First-principles data

## Ca1 Cd1 Cu2 O8 Sn4 (I4mm)
DFT-LDA results
remark: doubtful: it includes the strain energy of another functional's geometry
energy of mixing from CaSn2CuO4 and CdSn2CuO4 in the P4mm structure: 0.230 meV/atom